{"formula": "copper tin oxide CuSn3O4", "case": "two-dimensional structure", "xc": "PBE+D3(BJ)", "remark": "doubtful: it includes the strain energy of another functional's geometry", "energy of mixing from SnO and CuO as such sheets [meV/atom]": 9.505}
{"formula": "CuSnO2", "case": "sheet", "xc": "PBE+D3(BJ)", "remark": "doubtful: it includes the strain energy of another functional's geometry", "energy of mixing from SnO and CuO as such sheets [meV/atom]": -71.17}